compound & space group & case & method & input bandgap (HSE06+SOC) [eV] \\
\hline
α-bismuth telluride & - & temperature: 300, bands: hse06, carriers: holes, doping: 19 & r²SCAN's bands fitted to HSE06's (with spin-orbit coupling) & 0.09 \\
AgCuSiTe3 & Cc & temperature: 600, bands: hse06, carriers: holes, doping: 19 & r²SCAN's bands fitted to HSE06's (with spin-orbit coupling) & 0.82 \\
omeiite (OsAs$_2$) & - & temperature: 300, bands: hse06, carriers: electrons, doping: 19 & r²SCAN's bands fitted to HSE06's (with spin-orbit coupling) & 1.20 \\
ordered CdSb$_{0.5}$As$_{0.5}$ & Pca2$_1$ & temperature: 600, bands: hse06, carriers: holes, doping: 19 & r²SCAN's bands fitted to HSE06's (with spin-orbit coupling) & 0.39 \\
CsCu$_3$S$_2$ & P$\bar{3}$m1 & temperature: 900, bands: hse06, carriers: holes, doping: 19 & r²SCAN's bands fitted to HSE06's (with spin-orbit coupling) & 2.67 \\
pyrite-type CdSe$_2$ & Pa$\bar{3}$ & - & r²SCAN's bands fitted to HSE06's (with spin-orbit coupling) & 1.47 \\
Heusler Fe$_2$TiGe & - & temperature: 300, bands: hse06, carriers: electrons, doping: 19 & r²SCAN's bands fitted to HSE06's (with spin-orbit coupling) & 1.74 \\
BaGe2As2 & P42mc & temperature: 300, bands: hse06, carriers: electrons, doping: 19 & r²SCAN's bands fitted to HSE06's (with spin-orbit coupling) & 0.70 \\